{"compound": "Pb6S5", "space_group": "C2/m, No. 12", "system": "(001) plane strained biaxially by +2%", "method": "WC", "density of states within about 0.4 eV of the Fermi energy [states/eV per atom]": 0.189}
{"compound": "CrIr2", "space_group": "C2/m", "method": "HISS", "density of states within about 0.4 eV of the Fermi energy [states/eV per atom]": 0.571, "ω_max(Γ) of the simulation cell [cm-1]": 259.4, "largest atomic spin magnetic moment [Bohr magnetons]": 3.410}
{"compound": "scandium trialuminide", "space_group": "R-3m, No. 166", "method": "WC", "density of states within about 0.4 eV of the Fermi energy [states/eV per atom]": 0.341}
{"compound": "CaMgRh2N2", "space_group": "Fmmm", "method": "HISS", "density of states within about 0.4 eV of the Fermi energy [states/eV per atom]": 0.297, "ω_max(Γ) of the simulation cell [cm-1]": 871.4, "ΔH_mix relative to CaRhN (P42/mmc) and MgRhN (P42/mmc) [meV per atom]": 31.01}
{"compound": "RuMoCr2", "space_group": "R-3m, No. 166", "method": "HSE06 hybrid DFT", "density of states within about 0.4 eV of the Fermi energy [states/eV per atom]": 0.960, "ω_max(Γ) of the simulation cell [cm-1]": 249.9}
{"compound": "MgCd2Ge3As6", "space_group": "C2", "method": "r2SCAN meta-GGA", "density of states within about 0.4 eV of the Fermi energy [states/eV per atom]": 0.161, "ω_max(Γ) of the simulation cell [cm-1]": 316.2}
{"compound": "Mg5CdIr4Ag2", "space_group": "I4/mmm", "method": "HSE06 hybrid DFT", "density of states within about 0.4 eV of the Fermi energy [states/eV per atom]": 0.249, "ΔH_mix relative to Mg3Ir2Ag (P4/mmm) and Cd3Ir2Ag (P4/mmm) [meV per atom]": 18.75}
{"compound": "9R-barium ruthenate", "system": "-0.8% uniaxial deformation along [0001]", "method": "SOGGA11", "density of states within about 0.4 eV of the Fermi energy [states/eV per atom]": 0.579, "strain energy [meV per atom]": 0.512, "uniaxial stress (+ tensile, − compressive) [GPa]": -1.574}
{"compound": "In3AlZn2Zr2", "space_group": "Fmmm, No. 69", "method": "HSE06 hybrid DFT", "density of states within about 0.4 eV of the Fermi energy [states/eV per atom]": 0.220, "isotropic shear modulus μ (Hill approximation) [GPa]": 63.65, "modulus of elasticity (Hill average) [GPa]": 156.8, "ω_max(Γ) of the simulation cell [cm-1]": 278.4, "ΔH_mix relative to ZrZnAl2 (P4/mmm) and ZrZnIn2 (P4/mmm) [meV per atom]": 22.70, "Poisson's ratio νH in the Hill approximation": 0.232}
{"compound": "Al6Pt4NbTa", "space_group": "I4/mmm, No. 139", "method": "WC+SOC", "density of states within about 0.4 eV of the Fermi energy [states/eV per atom]": 0.347}
{"compound": "Pd2Au3NiCr2", "space_group": "Fmmm, No. 69", "method": "r2SCAN meta-GGA", "density of states within about 0.4 eV of the Fermi energy [states/eV per atom]": 0.762, "spin polarization P close to the Fermi level [%]": 77.83, "isotropic shear modulus μ (Hill approximation) [GPa]": 56.28, "modulus of elasticity (Hill average) [GPa]": 150.4, "ω_max(Γ) of the simulation cell [cm-1]": 225.5, "largest atomic spin magnetic moment [Bohr magnetons]": 3.736}
{"compound": "NbWS2TeSe", "space_group": "Pm, No. 6", "method": "HSE06 hybrid DFT", "density of states within about 0.4 eV of the Fermi energy [states/eV per atom]": 0.288}
{"compound": "Ni4Cr", "space_group": "I4/m, No. 87", "method": "HSE12s", "density of states within about 0.4 eV of the Fermi energy [states/eV per atom]": 0.592}
{"compound": "CuLiNi4", "space_group": "P2/m, No. 10", "method": "r2SCAN meta-GGA", "density of states within about 0.4 eV of the Fermi energy [states/eV per atom]": 0.868, "spin polarization P close to the Fermi level [%]": -64.16, "ω_max(Γ) of the simulation cell [cm-1]": 513.0, "largest atomic spin magnetic moment [Bohr magnetons]": 0.684, "ΔH_mix relative to Ni2Cu (P-3m1) and Ni2Li (P-3m1) [meV per atom]": -25.51}
{"compound": "HfTa2C2", "space_group": "Immm", "method": "r2SCAN meta-GGA", "density of states within about 0.4 eV of the Fermi energy [states/eV per atom]": 0.293, "ω_max(Γ) of the simulation cell [cm-1]": 713.6}
{"compound": "SrPd3Au2", "space_group": "Cmmm", "method": "AM05", "remark": "doubtful: the average over energy may be far from the value at the Fermi level itself, and can even change the other way", "density of states within about 0.4 eV of the Fermi energy [states/eV per atom]": 0.562}
{"compound": "VZrTa10", "space_group": "C2/m, No. 12", "method": "HISS", "density of states within about 0.4 eV of the Fermi energy [states/eV per atom]": 1.056}
{"compound": "Sn2In3GeSb3", "space_group": "R3, No. 146", "method": "DFT-LDA", "density of states within about 0.4 eV of the Fermi energy [states/eV per atom]": 0.386}
{"compound": "TaNbW10", "space_group": "P-1", "method": "rVV10", "density of states within about 0.4 eV of the Fermi energy [states/eV per atom]": 0.396}
{"compound": "AgCu7S4", "space_group": "Cm, No. 8", "method": "rVV10", "density of states within about 0.4 eV of the Fermi energy [states/eV per atom]": 0.122, "ω_max(Γ) of the simulation cell [cm-1]": 294.2}
{"compound": "Mg2PdAuAl", "space_group": "C2/c", "method": "WC", "density of states within about 0.4 eV of the Fermi energy [states/eV per atom]": 0.349}
{"compound": "GaAl3Ag4Zr4", "space_group": "Imm2, No. 44", "method": "GGA-PBEsol", "remark": "doubtful: it relaxed to a cell whose proportions differ from the given one's by over 8%", "density of states within about 0.4 eV of the Fermi energy [states/eV per atom]": 0.658, "ω_max(Γ) of the simulation cell [cm-1]": 319.6, "ΔH_mix relative to ZrAgAl (P-6m2) and ZrAgGa (P-6m2) [meV per atom]": -0.379}
{"compound": "TiAsTe", "space_group": "C2/m, No. 12", "method": "r2SCAN meta-GGA", "density of states within about 0.4 eV of the Fermi energy [states/eV per atom]": 0.225}
{"compound": "GaNi2Nb", "space_group": "Immm, No. 71", "method": "HSE06 hybrid DFT", "density of states within about 0.4 eV of the Fermi energy [states/eV per atom]": 0.397}